Simulation summary

A Si atom (bonded to 4 O at 1.58 to 1.84 Å; 3.2 Å from the defect's centre; 5.9 Å into the amorphous SiO2 from the other interface) at an O vacancy (charge +2; 4.6 Å into the amorphous SiO2 from the interface) in a stack of SiO2/4H-SiC(1-100) interface was studied in PBEsol ΔSCF on HSE06 geometries (remark: atoms' shifts narrowly missed their lab check; one small model of the interface; atoms move off their sites; a final state kept from drawing electrons into an empty level; the frozen core made Si's shifts 12% too large in test molecules; includes this model's interface dipole), where its screening term in ΔEB(Si 2p), with the mean line inside the defect-free 4H-SiC taken as zero equals 1.48 eV.